First-principles data

K2CoAs2 [Cmcm] by PBE => formation energy from the elements -0.31 eV atom⁻¹